PdAu4In in C2/m, neutral Pd monovacancy (V_Pd), 36-site supercell, all Δμ = 0 relative to the elemental phases by r2SCAN -> formation energy 0.8 eV
L12 YPd3, neutral Y monovacancy (V_Y), 32-atom supercell, Pd-rich conditions by r2SCAN (remark: doubtful) -> formation energy 2.0 eV
RbNaCuP in P21/m, neutral P vacancy, 32-atom cell, from the pure elements by PBEsol -> formation energy 3.2 eV
In5GaTeSe5 in P3m1, neutral In vacancy (site 1 of 5), 36-atom cell, from the pure elements by r²SCAN+rVV10 (remark: doubtful: it includes the strain energy of another functional's geometry) -> formation energy 2.1 eV
Ti3Mo2Al2C3 in R3m, neutral C monovacancy (V_C) (site 3 of 3), 40-site supercell, all Δμ = 0 relative to the elemental phases by r2SCAN -> formation energy 2.4 eV
NpSi2 in C2/c, neutral Si self-interstitial (Si_i), 24-atom supercell, Si-rich conditions by LDA (remark: doubtful: it includes the strain energy of another functional's geometry) -> formation energy 2.4 eV
Ca2Ir2Al3 in C2/m, neutral Ca vacancy, 28-atom cell, from the pure elements by r²SCAN+SOC -> formation energy 2.9 eV
ordered Ta0.75Nb0.25P in Imm2, neutral P monovacancy (V_P) (next to 2 Nb and 4 Ta), 32-site supercell, all Δμ = 0 relative to the elemental phases by r2SCAN -> formation energy 4.4 eV